We ran DFT-r2SCAN on interstitial H near the interface of amorphous La2O3 on amorphous SiO2 (1.8 Å into the amorphous La2O3 from interface 2, bonded to 1 O at charge +1, bonded to 3 La at charge -1) (remark: one site in one model; shallow levels aren't counted; includes a wider rearrangement of the stack) and found that its stable charge with the Fermi level at the VBM of amorphous La2O3 is 1 e and its stable charge with the Fermi level at the CBM of amorphous La2O3 is -1 e.